Q: What does PBE give for a Sn substitutional on In in chalcopyrite silver indium selenide in I-42d, #122 (1 out of 8)?
A: The energy of substitution is 0.77 eV.

Task: estimate the PBE result for the rhombohedral TiAlC₂ (10-10) surface in R-3m, #166 (thickness t = 5.3 Å).
Answer: electron work function 3.84 eV

Q: What does PBEsol give for a Pd substitutional on Ni in tetragonal TiNiSi₂ in P4/mmm, #123 (1 out of 8)?
A: The density of electronic states g(E) within roughly 0.4 eV on either side of the Fermi level is 0.524 states/eV per atom.

Task: estimate the PBE result for monoclinic Sc₅InN₆ in C2/m, #12.
Answer: lowest zone-centre optic mode frequency (negative when imaginary) 149.9 cm^-1 and mean electronic dielectric constant ε∞ 9.973

Q: What does r2SCAN give for the (100) surface plane of lautite (CuAsS) (thickness t = 16.9 Å)?
A: The E_surf is 0.46 J/m2.

Q: What does PBE give for the (001) surface plane of karrooite (magnesium dititanate) (thickness t = 10.0 Å) (remark: doubtful: it includes the strain energy of another functional's geometry)?
A: The E_surf is 1.07 J/m2.

Task: estimate the PBEsol result for Mo2CuNiAl8 in P4/mmm.
Answer: density of electronic states g(E) within roughly 0.4 eV on either side of the Fermi level 0.196 states/eV per atom

Task: estimate the HSE06@PBE result for the rhombohedral ordered ZnSe₀.₅Te₀.₅ (11-20) surface in R3m, #160 (thickness t = 4.2 Å).
Answer: ionisation energy 6.23 eV

Q: What does PET-OMAD-S (machine-learned potential) give for the orthorhombic CoNiSi₂ (010) surface in Pmc2₁, #26 (thickness t = 17.5 Å)?
A: The E_surf is 3.29 J/m2.

Q: What does MACE-MPA-0 (machine-learned potential) give for a neutral Ge-on-Te antisite in alpha-GeTe in R3m (under +1% of biaxial strain in the (0001) plane, 32-atom cell, Te-rich) (remark: doubtful: it relaxed to a cell whose proportions differ from the given one's by over 8%)?
A: The defect formation enthalpy ΔHf is 1.46 eV.

Task: estimate the r2SCAN result for the orthorhombic TiVO₄ (100) surface in Pmn2₁, #31 (thickness t = 7.3 Å).
Answer: total magnetic moment per atom 0.10 Bohr magnetons per atom

Q: What does PBEsol give for the NaCl-type yttrium antimonide (001) surface (thickness t = 18.4 Å)?
A: The E_surf is 0.63 J/m2.